DFT results

Calculations on LaYAg2 (P4/mmm) with PET-OMat-S (machine-learned potential) yield a bulk elastic modulus of 56 GPa. Calculations on a neutral vacancy on the titanium sublattice (site 1 of 4) in Ti4Nb3 (P21/m) (28-atom host supercell, Nb-rich regime) with DFT-HSE06 (remark: doubtful: it includes the strain energy of another functional's geometry) yield an energy of formation of 1.80 eV. With DFT-r2SCAN, we obtain for Bi substituting for Te (site 3 of 7) in Cd2Hg3Zn2Te7 (Cm) (1 in 21) a cell parameter a of 7.864 angstrom, a b of 4.539 angstrom, a cell parameter along the c axis of 26.33 angstrom, an avg. dopant–NN distance (4 neighbors) of 2.735 angstrom and a volumetric strain based on volume per atom of 0.081 %. With DFT-PBEsol, we obtain for Ag2HgSnS3Te (Cm) a volume per atom of 25.8 Å^3/atom. With DFT-r2SCAN, we obtain for lead-site thallium in Pb2FeNbO6 (I4/mmm) (1 out of 6) (remark: not the ground state) a mean density of states in a window of roughly ±0.4 eV centred on EF of 0.050 states/eV per atom, a spin polarization near the Fermi level of 50.06 % and a largest local spin magnetic moment μ_spin of 4.028 Bohr magnetons. Calculations on a (11-20)-oriented surface of In3GaAsSb3 (R3m) (t_film = 8.9 Å) with DFT-PBEsol yield a computed VBM–CBM gap of 0.73 eV. Calculations on a two-dimensional crystal of Nb2MoS6 with DFT-r2SCAN yield an average distance from each atom to its closest neighbor of 2.433 angstrom, a distance between the outermost atomic planes of 3.084 angstrom, a cell parameter a of 5.721 angstrom and an avg. distance from Nb to its 6 NNs of 2.467 angstrom. Calculations on In4BiSb3S8 (R-3m) with DFT-PBEsol (remark: doubtful: the cell and its end members may not have kept one structure) yield an energy of mixing ΔE_mix (reference states: InBiS2 and InSbS2, both in space group R-3m) of -0.530 meV/atom. With DFT-PBEsol, we obtain for RbMgSbBr6 (P312) a lowest zone-center optical phonon frequency (negative if imaginary) of 24.88 1/cm. Calculations on a neutral indium antisite on the titanium site in TiIr2In (I4/mmm) (32-atom supercell, referenced to the pure elements) with DFT-r2SCAN yield an energy of formation of 2.25 eV. Calculations on the (001) surface of Fe4PdNi7 (P-1) (18.4 Å film) with WC yield a mean density of states in a window of roughly ±0.2 eV centred on EF of 0.992 states/eV per atom, a spin polarization near the Fermi level of -68.38 % and a largest local spin magnetic moment μ_spin of 3.015 Bohr magnetons. Calculations on a (11-20)-oriented surface of Rb4SSe (R-3m) (t_film = 8.3 Å) with DFT-HSE06 yield a surface formation energy of 0.24 J/m^2. Calculations on Nb5Au (Cmmm) with r²SCAN+SOC yield a volume per atom of 17.7 Å^3/atom. With DFT-r2SCAN, we obtain for gold-site nickel (site 1 of 2) in Au3Ag12Cu (P4/mmm) (1 out of 6) a mean density of states in a window of roughly ±0.4 eV centred on EF of 0.322 states/eV per atom. With DFT-r2SCAN, we obtain for a (100)-oriented surface of Pd4Au2Cu5 (C2/m) (t_film = 19.2 Å) a work function φ of 4.68 eV. Calculations on Mg6ZnIn2 (P-62m) with optB86b-vdW yield a mean density of states in a window of roughly ±0.4 eV centred on EF of 0.397 states/eV per atom.